Ba2ZrTiO6 in Fm-3m by revPBE (remark: doubtful: it includes the strain energy of another functional's geometry) → relative energy vs. the P4/mmm polymorph -8.81 meV atom⁻¹